First-principles data

Formula & Symmetry & Functional & Result \\
\hline
Ba3Pd3Zn3GaSi2 & Cm & r²SCAN & DOS within ~0.4 eV of E$_F$ 0.535 states/eV per atom; highest Γ-point phonon frequency of the simulation cell 308.0 cm-1 \\
Ti$_5$TaAl$_2$C$_4$ & P3m1 & DFT-LDA & DOS within ~0.4 eV of E$_F$ 0.340 states/eV per atom \\